formula	case	method	remark	result
polar o-phase (Pca21) HfO2(001) capacitor with VO2-terminated SrVO3(001) top and bottom electrodes shorted together	8 cation planes thick, cubic perovskite SrVO3 strained to fit the film, abrupt single-domain model, polarization counted from cubic fluorite	HSE06 band edges on the r2SCAN+rVV10 line-up	this method missed its lab check; the electrode is strained by up to 7.2%; an electrode reconstructed; sensitive to spin	electron Schottky barrier height with polarization pointing away from the interface 2.82 eV; Schottky barrier for electrons ΦBn (P toward the contact) 3.67 eV; p-type SBH (polarization away from the interface) 3.36 eV; hole barrier Φh at the interface with positive bound polarization charge 2.50 eV
adsorbed I atom on the Si-terminated NiSi2(111) surface precovered with 5.2 CH2CHCH2/nm²	1.15 nm² cell	RPBE//rev-vdW-DF2	the same calculation in rev-vdW-DF2 missed its lab check on clean surfaces; the surface itself rearranges; the layer has a lower arrangement that the search missed; the search may have missed a lower arrangement of the layer	ΔE_ads (negative for stable adsorption) -1.24 eV; ΔE_ads relative to the clean surface (positive = weaker adsorption) 0.83 eV
tungsten (110) (clean starting surface, added hydrogen coverage 7.1 nm⁻²)	recoil ejection of WH from the surface, kick along the outward normal to the group WH as a whole with ligands that it shared with its neighbours, which has 10 W-W, 2 W-H and 2 H-W bonds to the surface and whose W lies 1.07 Å below the highest atom, 0.85 nm² cell at 0 K, one trajectory after a recoil of 11.43 eV, the departing fragment being the kicked atoms with any ligands that hung on them, less any that have broken away	r2SCAN molecular dynamics	-	out-of-plane kinetic energy of the departing fragment at 16.19 fs 9.94 eV; out-of-plane kinetic energy of the departing fragment at 31.59 fs 8.19 eV; out-of-plane kinetic energy of the departing fragment at 50.23 fs 6.45 eV; out-of-plane kinetic energy of the departing fragment at 71.83 fs 4.42 eV; out-of-plane kinetic energy of the departing fragment at 95.65 fs 3.01 eV; out-of-plane kinetic energy of the departing fragment at 127.57 fs 1.88 eV
a single Co adatom on two layers of pseudomorphic Pt on Ir(111)	-	transition-state theory on r2SCAN+rVV10	not checked against measurements; the added element's arrangement is assumed	hop frequency per pathway in the easiest direction at 25 °C 4.7e+09 s⁻¹; hop frequency per pathway in the easiest direction at 100 °C 1.6e+10 s⁻¹; hop frequency per pathway in the easiest direction at 250 °C 6.7e+10 s⁻¹
CHOH adsorbed on Rh(211) precovered with 1.7 acac per nm²	1.78 nm² cell, acac: acetylacetonate	RPBE//rev-vdW-DF2	the same calculation in rev-vdW-DF2 missed its lab check on clean surfaces	formation energy taking CH4(g), H2O(g) and H2(g) as reference states 1.44 eV
F-terminated m-HfO2(-111) (18.3 F nm⁻²)	reaction HfH2* + F* + H2(g) → HfH3* + HF(g) at a top Hf atom (originally bonded to 6 F; already out on the surface, 6.3 Å from its lattice site), in a rebuilt form of the surface, 1.31 nm² cell	ωB97M-V//r2SCAN+rVV10	not checked against measurements; includes a rearrangement of the surface; the surface has many rebuilt forms, and lower ones may exist; the surface is metastable, as it has a lower form	ΔE of ligand uptake 1.73 eV
antiparallel bilayer of MoGe2N4 with its upper layer shifted 5/12 of the cell's long diagonal from AbBcBbA AcCbCcA stacking	sites lettered from the bottom, anions in capitals, AbBcBbA BaAcAaB is at 1/3	r2SCAN+rVV10	not checked against measurements	stacking energy relative to AbBcBbA BaAcAaB 17.32 meV per unit cell; spacing of the atomic planes bounding the van der Waals gap 2.824 angstrom
gas-phase silylation Mo(CH2CHCH2)Cp(CO)2 + SiHCl3 → Mo(SiCl3)Cp(CO)2 + CH3CHCH2	-	ωB97X-D3(BJ)	-	new H–C bond length in the second product 1.10 angstrom; H-C Mayer BO (bond formed, product 2) 0.96